DFT results

formula; symmetry; theory; remark; enthalpy of mixing ΔH_mix from the I-4 end members Zn₅SeTe₄ and Hg₅SeTe₄ [meV atom⁻¹]
ZnHg₄SeTe₄; P1; HSE; doubtful: it includes the strain energy of another functional's geometry; 2.865